| Formula | Space group | Case | Theory | Remark | Result |
|---|---|---|---|---|---|
| strontium calcium oxide (SrCaO2) | R-3m | - | PBEsol | doubtful | mean lattice thermal conductivity at 300 K 7.672 W/(m K); lattice thermal conductivity across the c axis at 300 K 7.727 W/(m K); lattice thermal conductivity along the c axis at 300 K 7.561 W/(m K); mean lattice thermal conductivity at 300 K with a single isotope of each element 7.718 W/(m K) |
| InGaBAlP4 | Pm | -3.6% uniaxial strain along [001], other dimensions held | HSE06 | - | mean distance to the nearest neighbour 2.175 Å; shortest distance from P to its first shell of neighbours 1.968 Å; longest distance from P to its first shell of neighbours 2.464 Å |
| W-Rh compound WRh7 | Fm-3m | - | HSE06 | - | bulk modulus 308 GPa |
| hafnium carbide (Hf3C2) | R3m | - | HSE06 | - | density of states within about 0.2 eV of the Fermi level 0.458 states/eV per atom |
| Ir-Rh-Cu-Ga compound IrRhCuGa | F-43m | - | r2SCAN | without LO-TO splitting | highest zone-center phonon 230 cm-1 |
| Mg2STe | P3m1 | -2% uniaxial strain along [0001] | vdW-DF3-opt2 | - | volume 27.6 Å³/atom |
| Bi4SSeTe4 | Cm | - | PBEsol+D3(BJ) | - | volume 29.7 Å³/atom |
| rubidium yttrium cesium sulfide (RbY2CsS4) | P-6m2 | - | BEEF-vdW | - | hole mass (harmonic mean over directions) 0.842 m_e; shear modulus (Hill average) 25.12 GPa; Young's modulus (Hill average) 62.53 GPa; elastic constant C11 78.29 GPa; elastic constant C12 25.13 GPa |
| Ba-Bi compound Ba3Bi2 | R-3 | on the lattice of Sr3Bi2 | HSE06 | - | theoretical smallest direct gap 0.250 eV |
| Ti-Fe-Ni-Al compound TiFeNiAl | F-43m | +1.5% biaxial strain in the (001) plane | r2SCAN | - | volume 12.6 Å³/atom |
| Pb2SbI | R-3m | - | r2SCAN | doubtful: the gap is so narrow that the bands may be crossed or inverted | theoretical smallest direct gap 0.205 eV |
| Zn4SSe3 | P-43m | - | PBEsol | - | lowest optical phonon at the zone centre (negative if imaginary) 67.07 cm⁻¹; mean lattice thermal conductivity at 300 K 16.84 W/(m K); mean lattice thermal conductivity at 300 K with a single isotope of each element 17.50 W/(m K) |
| Mn-Rh-Au compound Mn4RhAu3 | I4/mmm | - | SevenNet-0 (machine-learned potential) | not the ground state | lowest optical phonon at the zone centre (negative if imaginary) 15.67 cm⁻¹ |
| zirconium molybdenum oxide (ZrMo2O8) | P-3m1 | - | HSE06+D3 | - | theoretical band gap 4.74 eV |
| Ca-Ir-Au compound Ca3Ir2Au | P4/mmm | - | PBEsol | without LO-TO splitting | highest zone-center phonon 229 cm-1 |
| Mn-Fe-Co-Ni compound MnFeCo2Ni6 | Pm | - | MEAM (force field) | - | bulk modulus 192 GPa |
| MgBe2SeS2 | Cc | +2.4% uniaxial strain along [001], other dimensions held | r2SCAN | - | theoretical smallest direct gap 3.577 eV |
| barium iron oxide (BaFeO3) | Pm-3m | -1.5% biaxial strain in the (001) plane | PBEsol+SOC | - | density of states within about 0.2 eV of the Fermi level 0.231 states/eV per atom; largest spin moment on one atom 2.766 μB; largest orbital moment on one atom, in size 0.024 μB |
| Nb2TaSi2C5 | P3m1 | - | LDA (VWN) | - | density of states within about 0.2 eV of the Fermi level 0.341 states/eV per atom |
| Hf-Ru compound Hf2Ru | P-3m1 | - | SevenNet-l3i5 (machine-learned potential) | without LO-TO splitting | highest zone-center phonon 146 cm-1 |
| MgZnSSe | Pmm2 | +1% biaxial strain in the (001) plane | PBEsol | - | volume 22.6 Å³/atom |
| Ga2InAlS4Se2 | P1 | +2.4% uniaxial strain along [010] | r2SCAN | without LO-TO splitting | highest zone-center phonon 431 cm-1 |
| wurtz-stannite CdCu2SiS4 | - | at 2.5 GPa | r2SCAN | without LO-TO splitting | highest zone-center phonon 535 cm-1 |
| lanthanum yttrium oxide (LaYO3) | P-6m2 | - | r2SCAN | without LO-TO splitting | highest zone-center phonon 614 cm-1 |